DFT results

Au1 Hf2, (110)-cut slab, t ≈ 9 Å, outermost Au atoms replaced with Cd
functional: DFT-PBE
mean density of states in a window of roughly ±0.2 eV centred on E_F: 1.268 states/eV per atom

Au2 Pd1 (0 0 1) in I4/mmm, thickness t = 18.1 Å
functional: SevenNet-0 (machine-learned potential)
surface energy: 0.91 J/m^2